r2SCAN+U run on fresnoite (Ba2TiSi2O8) finished: net magnetic moment μ = 0.0 Bohr magnetons per atom
r2SCAN+rVV10 run on RbMgSbO4·6H2O in Pmn2_1 finished: net magnetic moment μ = 0.0 Bohr magnetons per atom
r2SCAN+rVV10 run on LiMg2InTe4 in I-42m finished: net magnetic moment μ = 0.0 Bohr magnetons per atom
r²SCAN run on In2HfS3 in P2_1/m finished: net magnetic moment μ = 0.0 Bohr magnetons per atom
vdW-DF-cx run on SrSn2P2 in R-3m finished: net magnetic moment μ = 0.0 Bohr magnetons per atom
r²SCAN run on Ca2LaN in R-3m finished: net magnetic moment μ = 0.0 Bohr magnetons per atom
r²SCAN run on CeAu4Zn2 in I4/mmm (remark: the magnetic order is undecided) finished: net magnetic moment μ = 0.0 Bohr magnetons per atom
r2SCAN+U+rVV10 run on Mg2VBr6 in C2/m finished: net magnetic moment μ = 0.0 Bohr magnetons per atom